Computed values

FeSe2 [Pa-3] by HSE06+SOC → Seebeck coefficient S of the undoped material at 900 K -726 μV K⁻¹
Ge1 O6 Sr1 Te1 [P312], tellurium antisite on the germanium site (Te_{Ge}) by r²SCAN with HSE06 band edges (remark: further charges may be stable) → zero-phonon transition energy for hole capture by the q = 0 defect 3.19 eV, relaxation energy E_rel (hole capture, initial charge 0) 1.31 eV, average phonon energy ⟨ħω⟩ for hole trapping at a defect of charge 0 58 meV, ΔEb (classical, nonradiative hole capture, q = 0) 0.67 eV, peak emission energy Eem for hole capture at charge 0 (if radiative) 1.88 eV, emission bandwidth at 300 K for hole capture by a center of charge 0 0.72 eV
Tl2CrCl3F [Cmmm] by r²SCAN+U+rVV10 shifted to the HSE06 gap → index of refraction for a-polarized light (589 nm) 2.14, n (E ∥ b, λ = 589 nm) 2.18, c-axis refractive index at 589 nm 2.09
chalcopyrite copper iron sulfide by r²SCAN+SOC → orbital moment of Fe for c-axis magnetisation 0.040 μ_B, Fe orbital moment for magnetization along [1 −1 0] 0.038 μ_B
MnPt2 [Cmcm] by r²SCAN+SOC → m_orb(Mn) for M ∥ a 0.042 μ_B, m_orb(Mn) for M ∥ b 0.034 μ_B
F-43m AgI(100) on I-42d ZnSnSb2(100), fit 3 by r²SCAN+rVV10 with dielectric-dependent hybrid r²SCAN band edges (remark: not checked against measurements) → valence band offset ΔEv (positive if lower in ZnSnSb2) -1.19 eV, conduction band offset ΔEc (positive if lower in ZnSnSb2) 1.46 eV
Co2 Ga1 Ge1 [P4/mmm] by r²SCAN+SOC → magnetocrystalline anisotropy coefficient 0.018 MJ/m³, MAE 0.0026 meV per magnetic atom
ordered Ga0.875Al0.125As [F-43m], substitutional manganese on the gallium site (Mn_{Ga}), site 4a at 0 0 0 by r²SCAN with HSE06 band edges (remark: further charges may be stable) → (0/1-) acceptor level above the valence band 0.29 eV, (0/1-) acceptor level below the conduction band 1.17 eV
P-43m Cu3TaS4(110) on Pnma LaFeO3(100) by r²SCAN+rVV10 → work of separation 1.11 J m⁻², potential step due to the interface dipole 2.60 eV
ordered ScTiGe0.5Si0.5 [P4mm], neutral missing scandium atom (v_{Sc}), site 1a at 0 0 0, Sc-rich by r2SCAN meta-GGA (remark: ends as Ti on Sc's site beside a vacancy of Ti) → total moment difference (final − initial) 1.7 μ_B
Ag1 Ba2 Si3 [Fddd] by r²SCAN+SOC (remark: The undoped crystal's own electrons and holes change the coefficient by 10 μV/K or more up to 10¹⁹ per cm³ at 300 K, up to 10²⁰ at 600 K and up to 10²¹ at 900 K, and the second set's often at heavier doping and lower temperature too. Those values, of which some even have their sign reversed, hang on the gap, and on giving electrons and holes the same relaxation time. r2SCAN usually makes a gap too narrow) → Sc (undoped, 900 K) 25 μV K⁻¹
Ge3F8 [P21/c], O on F's site, site 4e at 0.02 0.56 0.36, in the growth that favours it most by r²SCAN+rVV10 with HSE06 band edges → energy of defect formation with the Fermi level at the gap centre 0.76 eV
Au1 Pd2 Si4 [R-3m] by r2SCAN meta-GGA → Vzz(Pd) 0.75 ×10²¹ V/m², modulus of the palladium nuclear quadrupole coupling e²Qq/h 11.9 MHz, highest ν_NQR(Pd) 3.57 MHz, Vzz(Au) -14.9 ×10²¹ V/m², EFG asymmetry (Au) 0.00
Br8 Ce1 Hg2 K1 [P-1] by r²SCAN+rVV10 → Vzz(Hg) -37.7 ×10²¹ V/m², EFG asymmetry (Hg) 0.30
BiTe [P-3m1], electrons by r²SCAN+SOC (remark: The undoped crystal's own electrons and holes change the coefficient by 10 μV/K or more up to 10²⁰ per cm³ at 300 K, up to 10²⁰ at 600 K and up to 10²⁰ at 900 K, and the second set's often at heavier doping and lower temperature too. Those values, of which some even have their sign reversed, hang on the overlap, and on giving electrons and holes the same relaxation time. r2SCAN can close a real gap. HSE06 gives these bands no gap) → peak τ-scaled power factor σS²/τ at 300 K 10 ×10¹⁰ W/(m K² s), peak τ-scaled power factor σS²/τ at 600 K 23 ×10¹⁰ W/(m K² s)
Ga1 Ni1 S2 [I2_12_12_1] by r2SCAN meta-GGA → one-dimensional rms displacement of Ni atoms at 298 K 0.106 Å, one-dimensional rms displacement of Ga atoms at 298 K 0.094 Å, one-dimensional rms displacement of S atoms at 298 K 0.090 Å
BaSeO4 [P21/c], at 300 K by r2SCAN meta-GGA → phononic part of the thermal conductivity for heat flow along the crystallographic a axis 1.8 W/m-K, κph ∥ b 1.3 W/m-K, LTC along the c-axis 1.6 W/m-K
K3 O8 P2 Tb1 [P2_1/m], at 300 K by r2SCAN meta-GGA → heat-capacity-weighted anharmonic linewidth (% of frequency) 2.6
ordered In0.75Al0.25P [P-43m], missing indium atom (v_{In}) by HSE06 hybrid DFT → (1+/2-) transition level above the valence band 1.26 eV, (1+/2-) transition level below the conduction band 0.75 eV, (2-/3-) triple acceptor level above the valence band 1.28 eV, (2-/3-) triple acceptor level below the conduction band 0.73 eV
Ca1 Li1 Pt2 Si2 [P-3m1] by r2SCAN meta-GGA → Vzz(Pt) 14.1 ×10²¹ V/m²
Ga2 Ir2 Y3 [Pbcm], Mössbauer hyperfine parameters of 193Ir by r2SCAN meta-GGA → Ir quadrupole splitting 5.51 mm/s, Vzz(Ir) 35.1 ×10²¹ V/m², EFG asymmetry (Ir) 0.34
Cu1 In1 Se4 Zn2 [I-42m], substitutional tin on the indium site (Sn_{In}) by HSE06 hybrid DFT → (1+/0) donor level above the valence band 1.31 eV, (1+/0) donor level below the conduction band 0.13 eV
Ir1 N1 Ti3 [Cmcm], Mössbauer hyperfine parameters of 193Ir by r2SCAN meta-GGA → Ir quadrupole splitting -3.05 mm/s, Vzz(Ir) -18.0 ×10²¹ V/m², EFG asymmetry (Ir) 0.78
Sr2OsO5 [Pnma], 189Os Mössbauer spectrum by r2SCAN meta-GGA → Os quadrupole interaction eQV_zz 11.36 mm/s, Vzz(Os) 15.9 ×10²¹ V/m²